Compound  Symmetry  Method  Remark  Result
NaInPo2  #166  r2SCAN  -  magnetic moment 0.0 μ_B/atom
Zr3MoN5  #11  r2SCAN  -  cell volume per atom 12 Å3/atom
ScRh3O6  #7  r2SCAN  -  density 7.21 g/cm³; formation energy with respect to competing phases 19 meV per atom; cohesive energy per atom 5.35 eV atom⁻¹; N(EF) 0.04 per eV per atom
PtHfIrO6  #31  r2SCAN  the magnetic order is undecided  magnetic moment 0.0 μ_B/atom